crystal	symmetry	functional	bulk elastic modulus [GPa]
W2ReRh3	Pmma	r2SCAN	328